Simulation summary

bare rutile TiO2(110), ordered monolayer of the phosphonic acid C12H27O3P (R-PO(OH)2 → RPO3H* + H*, R = dodecyl, H* on a surface anion), 5.23 molecules per nm², 2 per cell by optB88-vdW on rev-vdW-DF2 geometries (remark: this kind of calculation missed its lab check; sensitive to the slab's thickness; such changes were mostly too negative; not every molecule is bonded to the surface; protons moved, so the layer isn't quite the equation's product) => work function shift ΔΦ on coating (vacuum-level step, excluding band bending) -1.59 eV
bare Cu(111), ordered monolayer of the alcohol C18H38O (R-OH → RO* + ½ H2, R = octadecyl), 4.55 molecules per nm², 1 per cell by BEEF-vdW on rev-vdW-DF2 geometries (remark: this kind of calculation missed its lab check; such changes were mostly too negative) => WF shift vs. uncoated substrate -1.50 eV
unfunctionalized Cu₂O(111), ordered monolayer of the alcohol C10H5F17O (R-OH → RO* + H*, R = 1H,1H,2H,2H-perfluorodecyl, H* on a surface anion), 2.15 molecules per nm², 2 per cell by BEEF-vdW on rev-vdW-DF2 geometries (remark: this kind of calculation missed its lab check; such changes were mostly too negative; a non-stoichiometric surface may be more stable; protons moved, so the layer isn't quite the equation's product; includes a rearrangement of the surface) => work function shift ΔΦ on coating (vacuum-level step, excluding band bending) -0.97 eV
bare monoclinic HfO2(-111), ordered monolayer of the carboxylic acid C9H18O2 (R-COOH → RCOO* + H*, R = octyl, H* on a surface anion), 4.58 molecules per nm², 2 per cell by rev-vdW-DF2 (remark: this kind of calculation missed its lab check; such changes were mostly too negative) => work function shift ΔΦ on coating (vacuum-level step, excluding band bending) -1.55 eV
α-quartz SiO₂(0001) surface with a geminal silanol density of 9.7 nm⁻², ordered monolayer of the aminosilane C12H29NSi (O-H* + R-SiMe2(NMe2) → O-SiMe2R* + HNMe2, R = octyl), 2.44 molecules per nm², 2 per cell by rev-vdW-DF2 (remark: this kind of calculation missed its lab check; such changes were mostly too negative) => work function shift ΔΦ on coating (vacuum-level step, excluding band bending) -0.99 eV
unfunctionalized TiN(100), ordered monolayer of the thiol C12H26S (R-SH → RS* + ½ H2, R = dodecyl), 3.74 molecules per nm², 1 per cell by optB88-vdW on rev-vdW-DF2 geometries (remark: this kind of calculation missed its lab check; such changes were mostly too negative; noisy by about 0.05 eV) => WF shift vs. uncoated substrate 0.92 eV
adsorbate-free monoclinic WO₃(001) surface, ordered monolayer of the alcohol C4H10O (R-OH → RO* + H*, R = butyl, H* on a surface anion), 3.69 molecules per nm², 2 per cell by BEEF-vdW on rev-vdW-DF2 geometries (remark: this kind of calculation missed its lab check; such changes were mostly too negative; protons moved, so the layer isn't quite the equation's product) => work function shift ΔΦ on coating (vacuum-level step, excluding band bending) -2.02 eV
bare α-Al2O3(0001), ordered monolayer of the alcohol C18H38O (R-OH → RO* + H*, R = octadecyl, H* on a surface anion), 2.56 molecules per nm², 1 per cell by r²SCAN+rVV10 on rev-vdW-DF2 geometries (remark: this kind of calculation missed its lab check; such changes were mostly too negative) => work function shift ΔΦ on coating (vacuum-level step, excluding band bending) 0.38 eV
bare Mo(110) surface, ordered monolayer of the phosphonic acid C10H6F17O3P (R-PO(OH)2 → RPO3H* + ½ H2, R = 1H,1H,2H,2H-perfluorodecyl), 2.86 molecules per nm², 1 per cell by rev-vdW-DF2 (remark: this kind of calculation missed its lab check; such changes were mostly too negative) => WF shift vs. uncoated substrate -0.84 eV
bare Au(111) surface, ordered monolayer of the thiol C7H8S (R-SH → RS* + ½ H2, R = benzyl), 4.58 molecules per nm², 2 per cell by r²SCAN+rVV10 on rev-vdW-DF2 geometries (remark: this kind of calculation missed its lab check; without the metal adatoms that real thiolates bind; such changes were mostly too negative; without the herringbone reconstruction) => WF shift vs. uncoated substrate -1.35 eV
bare W(110) surface, ordered monolayer of the amine C6H7N (R-NH2 → RNH2*, R = phenyl), 4.04 molecules per nm², 2 per cell by BEEF-vdW on rev-vdW-DF2 geometries (remark: this kind of calculation missed its lab check; such changes were mostly too negative) => WF shift vs. uncoated substrate -2.05 eV
bare Pt(111) surface, ordered monolayer of the thiol C18H38S (R-SH → RS* + ½ H2, R = octadecyl), 5 molecules per nm², 1 per cell by r²SCAN+rVV10 on rev-vdW-DF2 geometries (remark: this kind of calculation missed its lab check; such changes were mostly too negative) => WF shift vs. uncoated substrate -2.44 eV
bare Ru(0001) surface, ordered monolayer of the alcohol C18H38O (R-OH → RO* + ½ H2, R = octadecyl), 4.54 molecules per nm², 2 per cell by BEEF-vdW on rev-vdW-DF2 geometries (remark: this kind of calculation missed its lab check; such changes were mostly too negative) => WF shift vs. uncoated substrate -1.67 eV
adsorbate-free monoclinic ZrO₂(-111) surface, ordered monolayer of the sulfonic acid C18H38O3S (R-SO3H → RSO3* + H*, R = octadecyl, H* on a surface anion), 2.25 molecules per nm², 1 per cell by BEEF-vdW on rev-vdW-DF2 geometries (remark: this kind of calculation missed its lab check; such changes were mostly too negative) => work function shift ΔΦ on coating (vacuum-level step, excluding band bending) -0.97 eV
bare Rh(111) surface, ordered monolayer of the phosphonic acid C12H27O3P (R-PO(OH)2 → RPO3H* + ½ H2, R = dodecyl), 3.22 molecules per nm², 1 per cell by optB88-vdW on rev-vdW-DF2 geometries (remark: this kind of calculation missed its lab check; such changes were mostly too negative; noisy by about 0.05 eV) => WF shift vs. uncoated substrate -1.36 eV
4H-SiC(0001), with one OH on each top Si atom, ordered monolayer of the silanetriol C12H28O3Si (O-H* + R-Si(OH)3 → O-Si(OH)2R* + H2O, R = dodecyl), 4.88 molecules per nm², 2 per cell by r²SCAN+rVV10 on rev-vdW-DF2 geometries (remark: this kind of calculation missed its lab check; on the hexagonally stacked one of this polytype's two terraces; such changes were mostly too negative; the silanes aren't cross-linked) => work function shift ΔΦ on coating (vacuum-level step, excluding band bending) -0.01 eV
bare Co(0001) surface, ordered monolayer of the phosphonic acid C11H23O3P (R-PO(OH)2 → RPO3H* + ½ H2, R = undec-10-enyl), 4.76 molecules per nm², 1 per cell by rev-vdW-DF2 (remark: this kind of calculation missed its lab check; such changes were mostly too negative) => WF shift vs. uncoated substrate -1.34 eV